{"formula": "CaPtGe", "sg": "Imm2", "xc": "r²SCAN", "N(E) within ~0.4 eV of E_F [states/eV per atom]": 0.348}
{"formula": "cubic palladium diselenide", "case": "Sn replacing Pd, 1 in every 8 substituted", "xc": "r²SCAN", "N(E) within ~0.4 eV of E_F [states/eV per atom]": 0.558}
{"formula": "Zr4TiN5", "sg": "I4/m", "xc": "GGA-PBEsol", "bulk modulus B [GPa]": 270}
{"formula": "Ag3CuF8", "sg": "R-3m", "xc": "PBE0", "computed maximum gap around the Fermi energy [eV]": 2.684, "maximum spin magnetic moment on a single atom [Bohr magnetons]": 1.173}
{"formula": "Sr2ZnGa4Ge3", "sg": "P-4m2", "case": "neutral Zn-on-Ge antisite (5-fold site), 30-atom cell", "xc": "r²SCAN", "mean outward relaxation of the nearest neighbours around the defect [Å]": -0.080, "largest host-atom relaxation distance [Å]": 0.097}
{"formula": "Fe₁₂PtPd₃", "sg": "Im3̄m", "case": "Au replacing Pd, 1 in every 6 substituted", "xc": "r²SCAN", "N(E) within ~0.4 eV of E_F [states/eV per atom]": 0.860, "spin polarization P close to the Fermi level [%]": -71.24, "total magnetization of the cell [Bohr magnetons]": 71.95, "maximum spin magnetic moment on a single atom [Bohr magnetons]": 2.964}
{"formula": "ZrAl₂Si", "sg": "I4/mmm", "xc": "MS-PBEl", "mean atomic volume [Å^3/atom]": 16.8}
{"formula": "Ba₄Ta₂O₉", "sg": "P6₃/m", "case": "Ru replacing Ta, 1 in every 4 substituted", "xc": "GGA-PBEsol", "substitution energy E_sub [eV]": 7.24}
{"formula": "RuPt₄Pd₃(100) slab", "sg": "I4/mmm", "case": "slab thickness = 5.8 Å", "xc": "GGA-PBEsol", "E_vac − E_F [eV]": 5.42}
{"formula": "CrNi₅", "sg": "P6̄2m", "case": "Al replacing Ni (next to 3 Cr and 9 Ni), 1 in every 30 substituted", "xc": "r²SCAN", "N(E) within ~0.4 eV of E_F [states/eV per atom]": 1.179, "spin polarization P close to the Fermi level [%]": -15.83, "total magnetization of the cell [Bohr magnetons]": 32.18, "maximum spin magnetic moment on a single atom [Bohr magnetons]": 2.561}
{"formula": "NpSi₂ (neptunium disilicide)", "sg": "C2/c", "case": "Ta replacing Np, 1 in every 8 substituted", "xc": "r²SCAN", "remark": "doubtful: it includes the strain energy of another functional's geometry", "substitution energy E_sub [eV]": 2.75}
{"formula": "Ba₂TiSnO₆", "sg": "Fm3̄m", "xc": "r2SCAN+SOC", "BaTiO₃–BaSnO₃ mixing energy (P4mm endmembers as reference) [meV per atom]": -3.868}
{"formula": "HfZn₃Al₃", "sg": "R3̄m", "xc": "r²SCAN", "N(E) within ~0.4 eV of E_F [states/eV per atom]": 0.315, "Voigt–Reuss–Hill shear modulus [GPa]": 55.45, "E_VRH [GPa]": 137.6, "stiffness matrix element C11 [GPa]": 197.8, "stiffness matrix element C12 [GPa]": 48.29, "stiffness matrix element C13 [GPa]": 39.36}
{"formula": "Li₂HgSiSe₄(100) slab", "sg": "I4̄2m", "case": "slab thickness = 8.6 Å", "xc": "HSE06", "electron affinity (EA) [eV]": 4.09}
{"formula": "Al₃P₂As", "sg": "P4̄m2", "xc": "r2SCANh", "computed maximum gap around the Fermi energy [eV]": 2.251, "computed electronic gap between occupied and empty levels [eV]": 2.251}
{"formula": "SrCaMgAsSb(110) slab", "sg": "Cmc2₁", "case": "slab thickness = 8.7 Å", "xc": "HISS", "computed band gap [eV]": 1.39}